Computed values

When oxygen vacancy near the a-HfO2/a-SiO2 interface (model 2) (1.0 Å into the amorphous HfO2 from interface 1, total charge 0, reaction: the O vacancy + H2 → 2 H on its cations) is calculated with DFT-r2SCAN (remark: one path at one site in one model; the H2 is bound to the site; the start is hardly a minimum; not checked against measurements), the initial-state energy relative to the isolated neutral site and gas-phase H2 is 0.50 eV.
When the band of the C-C stretch of CH3 bonded to C (mixed with the skeletal bend at C bonded to three C and Hf; one mode per cell) at the reacting site after the step O-H* + Hf(MeCp)2Me(OMe) → O-Hf(MeCp)2(OMe)* + CH4 on Q³ α-cristobalite SiO2(101) surface (4.9 SiOH nm⁻²) (cell covering 1.6 square nanometres) is calculated with r2SCAN+rVV10 (remark: such values missed their lab check in r2SCAN+rVV10; the product may have lower forms), the harmonic vibrational wavenumber ν̃ is 646 1/cm and the harmonic vibrational frequency upon H-to-D isotopic substitution is 587 1/cm.
We ran DFT-HSE06 on Ni on La's site in hexagonal La2O3 (space group P-3m1) (net spin 1 μB at charge -2 and 0 μB at charge -3) (remark: it has rearranged away from the named sites; a lower electronic state was found; the carrier changes its orbital on the way; such barriers missed their lab check, and real ones can be far lower) and found that its classical e⁻ capture barrier (CCD curve crossing, q_initial = -2) is 0.12 eV and its Marcus electron-capture barrier, q = -2 is 0.07 eV.
We ran HSE06+D3(BJ) on interstitial H near the interface of amorphous HfO2 on monolayer WS2 (0.4 Å into the monolayer WS2 from interface 2, bonded to 1 O at charge +1, bonded to 1 Hf at charge -1) (remark: one site in one model; one charge is only metastable; this method missed its lab check; includes rebonding) and found that its Franck–Condon level for the 0 → +1 charge change, measured up from the VBM of monolayer WS2 is 0.77 eV, its relaxation energy after the vertical transition from charge 0 to +1 is 3.48 eV and its total mass-weighted displacement, +1/0 is 8.8 amu^½ Å.